DFT results

FeB-type HfSi (0 0 1), film thickness 5.2 Å by PBE+SOC → mean density of states in a window of roughly ±0.2 eV centred on EF 0.904 states/eV per atom
1T'-MoTe2, atomically thin sheet, N = 2 layers by PBE+D3(BJ) → mean density of states in a window of roughly ±0.2 eV centred on EF 0.312 states/eV per atom